First-principles data

compound & case & theory & remark & energy change from the stoichiometric interface (relative to F2 at 0 K, uncorrected) [eV per F added] \\
\hline
a shorted capacitor of polar (Pca21) Hf0.5Zr0.5O2 (001) between RuAl(110) electrodes & 8 cation planes thick, ordered alloy, CsCl-type RuAl strained to fit the film, abrupt single-domain model, polarization counted from cubic fluorite, with 1/2 F added for each outermost cation at its top interface, polarized toward the top interface & PBEsol with a finer k-mesh on r2SCAN+rVV10 geometries & not checked against measurements; includes any change in the interface's reconstruction & -3.94 \\
a shorted capacitor of polar (Pca21) ZrO2 (001) between Ti-ended TiN(111) electrodes & 8 cation planes thick, rock-salt TiN strained to fit the film, abrupt single-domain model, polarization counted from cubic fluorite, with 1/2 F added for each outermost cation at its top interface, polarized away from the top interface & LDA on r2SCAN+rVV10 geometries & not checked against measurements; includes any change in the interface's reconstruction & -4.83 \\